Q: What does DD-RSH-CAM give for a neutral Sr vacancy (10-fold site) in Sr2OPo [P4/nmm] (32-atom cell)?
A: The computed ε(lowest unoccupied) − ε(highest occupied) is 1.779 eV.